DFT results

warwickite-type MgFeO₄B by r2SCAN+U -> density 3.81 g/cm³, energy above competing phases 8 meV/atom
ZnTi3N2 (P63/mmc) by DFT (r2SCAN) -> density 5.53 g/cm³, energy above competing phases 43 meV/atom, cohesive energy 5.59 eV/atom, states at Fermi level 0.38 per eV per atom
Mn₂SiS₄ olivine by DFT (r2SCAN) -> density 3.21 g/cm³, energy above competing phases -6 meV/atom, cohesive energy 4.24 eV/atom; vs lab value: Mn2SiS4 (phase not stated): density = 3.17 g/cm³ (orthorhombic, X-ray density)
ordered Mg₀.₂Zn₀.₈S (I4̄) by r2SCAN+rVV10 -> density 3.72 g/cm³, energy above competing phases 19 meV/atom, cohesive energy 3.48 eV/atom
L21 SnNiRh₂ by DFT (r2SCAN) -> density 11.00 g/cm³, cohesive energy 4.97 eV/atom
LiMgSbO4 (Imma), no spin by r2SCAN+rVV10 -> density 4.60 g/cm³, cohesive energy 4.71 eV/atom
Ta₃Zr₂Ge₄ (P2₁/c) by DFT (r2SCAN) -> density 10.77 g/cm³, energy above competing phases -54 meV/atom, cohesive energy 6.32 eV/atom, states at Fermi level 0.33 per eV per atom
Pt₄Zn₃CaO₁₂ (Im3̄) by DFT (r2SCAN) -> density 9.27 g/cm³, energy above competing phases 120 meV/atom, cohesive energy 4.29 eV/atom
CrB-type ZrSi by DFT (r2SCAN) -> density 5.62 g/cm³, energy above competing phases -103 meV/atom, cohesive energy 6.15 eV/atom, states at Fermi level 0.24 per eV per atom; vs lab value: ZrSi (phase not stated): density = 5.65 g/cm³ (X-ray density)
Mo₄Li₂O₁₃ (P1̄) by r2SCAN+U -> density 4.01 g/cm³, energy above competing phases 11 meV/atom
Mo₃Cr₂LiO₁₂ (P1̄) by r2SCAN+U -> density 3.99 g/cm³, energy above competing phases 52 meV/atom
alpha-Ti₃SiC₂ by DFT (r2SCAN) -> density 4.51 g/cm³, energy above competing phases -9 meV/atom, cohesive energy 6.59 eV/atom, states at Fermi level 0.36 per eV per atom; vs lab value: density = 4.5 g/cm³ (polycrystal, 298 K)
IrSi (Pm3̄m) by DFT (r2SCAN) -> density 13.78 g/cm³, energy above competing phases 502 meV/atom, cohesive energy 6.12 eV/atom, states at Fermi level 0.47 per eV per atom; vs lab value: IrSi (Pnma): density = 13.1 g/cm³
O3-ScNaO₂ (R3̄m) by DFT (r2SCAN) -> density 3.56 g/cm³, energy above competing phases -195 meV/atom, cohesive energy 5.81 eV/atom
ordered InTe₀.₅Se₀.₅ (P6̄m2) by r2SCAN+rVV10 -> density 5.58 g/cm³, energy above competing phases 19 meV/atom, cohesive energy 3.15 eV/atom
Cu₅Pd₃ (Cmmm) by DFT (r2SCAN) -> density 10.28 g/cm³, energy above competing phases 10 meV/atom, cohesive energy 4.08 eV/atom, states at Fermi level 0.33 per eV per atom
TaCuO₃ (C2/m) by DFT (r2SCAN) -> density 7.08 g/cm³, energy above competing phases 42 meV/atom, cohesive energy 6.32 eV/atom
FeAl6Sn2 (P-62m) by DFT (r2SCAN) -> density 4.58 g/cm³, energy above competing phases 139 meV/atom, cohesive energy 3.60 eV/atom, states at Fermi level 0.22 per eV per atom
In₃Se₂S₂ (C2/m) by DFT (r2SCAN) -> density 5.60 g/cm³, energy above competing phases 54 meV/atom, states at Fermi level 0.17 per eV per atom
RuSr₃O₆ (R3̄) by DFT (r2SCAN) -> density 4.85 g/cm³, energy above competing phases 49 meV/atom, cohesive energy 5.18 eV/atom, states at Fermi level 0.57 per eV per atom
FeNaF₃ (Cmcm) by r2SCAN+U -> density 3.85 g/cm³, energy above competing phases 5 meV/atom
MgO (Fm3̄m) by r2SCAN+U -> density 3.60 g/cm³; vs lab value: density = 3.6 g/cm³ (periclase, 298 K)
Sr4Al6O12S (I-43m) by DFT (r2SCAN) -> density 3.07 g/cm³, energy above competing phases 9 meV/atom, cohesive energy 6.10 eV/atom
GaNi₆La₁₂ (Im3̄) by DFT (r2SCAN) -> density 6.62 g/cm³, energy above competing phases -1 meV/atom, cohesive energy 4.37 eV/atom, states at Fermi level 0.96 per eV per atom
orthorhombic MoCaO₃ by r2SCAN+U -> density 5.10 g/cm³, energy above competing phases 6 meV/atom; vs lab value: density = 5.171 g/cm³ (perovskite type, X-ray cell volume)
behoite (BeO₂H₂) by r2SCAN+rVV10 -> density 2.00 g/cm³, energy above competing phases -8 meV/atom, cohesive energy 4.71 eV/atom; vs lab value: density = 1.92 g/cm³ (behoite (β), natural mineral), cohesive energy = 517.98 kcal/mol, or 4.4924 eV per atom (single crystal, atomization enthalpy at 298.15 K)
Mg2ZnTe3 (Cmc21) by r2SCAN+rVV10 -> density 4.35 g/cm³, energy above competing phases 14 meV/atom, cohesive energy 2.99 eV/atom
OsTi₃ (Fm3̄m) by DFT (r2SCAN) -> density 8.82 g/cm³, energy above competing phases 21 meV/atom, cohesive energy 5.97 eV/atom, states at Fermi level 0.53 per eV per atom
CuY₂Se (Cmcm) by r2SCAN+rVV10 -> density 5.83 g/cm³, energy above competing phases 11 meV/atom, cohesive energy 5.03 eV/atom, states at Fermi level 0.53 per eV per atom
Ni₄Fe (P4/mmm) by DFT (r2SCAN) -> density 8.96 g/cm³, energy above competing phases 4 meV/atom, cohesive energy 4.76 eV/atom, states at Fermi level 0.71 per eV per atom; vs lab value: Fe0.2Ni0.8 (alloy, fcc, Fm-3m): density = 8.65 g/cm³ (298 K)
RbAg2Br3 (Cmcm) by r2SCAN+rVV10 -> density 4.75 g/cm³, energy above competing phases 40 meV/atom, cohesive energy 2.85 eV/atom
C₆N₄ (P2₁/c) by r2SCAN+D4 -> density 1.40 g/cm³, energy above competing phases 670 meV/atom